At the r2SCAN on r2SCAN+rVV10 geometries level, a surface Ru atom (bonded to 2 H and 9 Ru, and to Al of the adsorbate; level with the adsorbate-free surface's top heavy atom; one of 2 alike) beside reacted AlMe2(OiPr) (split into C4H10AlO (on Ru) and CH4 (with H from the slab, with no bond to the surface)) on H_fcc/Ru(0001) at θ_H = 1 (coverage 0.99 per nm²) (remark: other products may be lower) shows a ground-state Bader charge of Ru of -0.24 e and a Ru Bader charge (core-hole state, incl. hole charge) of -0.49 e.